First-principles data

Compound	Space group	Theory	Remark	Result
Ba4ZnScOsMoO12	P4/mmm, No. 123	r²SCAN+U+rVV10	-	density 7.08 g/cc; E_compound − E_competing phases 7 meV/atom
Ba2V3(BF4)F18	R3	HSE06	-	enthalpy of formation -3.13 eV per atom
MgHfFe2Si2H2	P4mm, No. 99	PBEsol	-	G 69 GPa; E-modulus 177 GPa
NiSc2O4	Pnma, No. 62	r²SCAN+U	the magnetic order is undecided	total magnetic moment per atom 0.00 Bohr magnetons per atom